Simulation summary

[DFT-PBEsol] ordered Mg0.4Hg0.6Te [No. 119], +1.6% biaxial strain in the (001) plane (remark: doubtful: the gap is so narrow that the bands may be inverted): electron effective mass = 0.03 m₀
[DFT (LDA)] β-O [R-3m]: electron effective mass = 2.52 m₀
[DFT-PBEsol] indium monosulfide [No. 58], +3% uniaxial strain along [100], other dimensions held (remark: doubtful: it relaxed to a cell whose proportions differ from the given one's by over 8%): electron effective mass = 0.26 m₀ [observed: unstrained InS (orthorhombic, Pnnm): electron mass 0.4 m_e]
[DFT-r2SCAN] β-aluminium titanate [No. 63], +2% uniaxial strain along [001]: electron effective mass = 2.44 m₀
[DFT-r2SCAN] KCN5O2 [No. 9] (remark: doubtful): electron effective mass = 5.39 m₀
[DFT-r2SCAN] AgCd2GaS4 [No. 31], -1.2% uniaxial strain along [001]: electron effective mass = 0.17 m₀
[r2SCAN+D3(BJ)] Ne [Fm-3m]: electron effective mass = 0.76 m₀ [observed: Ne (solid, Fm-3m): electron mass 0.5 m_e (from Wannier series of methyl iodide impurity, impurity absorption spectra)]
[SG4] ZrSn2Se6 [P-3m1]: electron effective mass = 0.42 m₀
[mBJ] β-NaFeO2-type magnesium silicon nitride, +1.6% uniaxial strain along [001]: electron effective mass = 0.39 m₀
[DFT-PBEsol] MgBeCd4Se6 [No. 156]: electron effective mass = 0.09 m₀
[HSE06+D3(BJ)] C4H7I2NS2 [Cc], at 2.5 GPa (remark: doubtful): electron effective mass = 7.86 m₀
[DFT (LDA)] Cs3KAg2As2 [No. 6], on the lattice of Cs3KAg2P2: electron effective mass = 0.34 m₀
[DFT-HSE06] TlNiAlF6 [No. 149]: electron effective mass = 4.35 m₀
[DFT (LDA)] thallium hexachlorostannate [No. 225]: electron effective mass = 0.34 m₀
[rVV10] C34H44 [No. 2], at 3 GPa (remark: doubtful): electron effective mass = 2.20 m₀
[DFT-HSE06] Ag5Se2Cl [No. 12]: electron effective mass = 0.24 m₀
[r2SCAN+D4] corundum-type indium sesquioxide, +6.75% shear strain between [1-100] and [11-20]: electron effective mass = 0.19 m₀ [observed: unstrained In2O3 (Ia-3): electron mass 0.3 m_e (density-of-states)]
[TASK] CsCl-type strontia, at 15 GPa: electron effective mass = 0.49 m₀ [observed: SrO (Fm-3m) at ambient pressure: electron mass 0.77 m_e (polaron, Hall mobility)]
[DFT-PBEsol] hexagonal delafossite ScCuO2, +1.5% uniaxial strain along [0001]: electron effective mass = 1.09 m₀
[AM05] Li2SrGeSe4 [I-42m], at 0.5 GPa: electron effective mass = 0.38 m₀
[TASK] Sb2SO6 [Ccce], on the lattice of Sb2SeO6: electron effective mass = 0.95 m₀
[DFT-r2SCAN] Ga2Al3P5 [R3m], +2.4% uniaxial strain along [11-20]: electron effective mass = 0.36 m₀
[DFT-r2SCAN] Cs2PbBr4 [No. 12] (remark: doubtful): electron effective mass = 0.68 m₀
[LAK] BaGa2P2O7 [No. 155] (remark: doubtful: the cell's symmetry or starting geometry may have kept it from a lower structure): electron effective mass = 8.38 m₀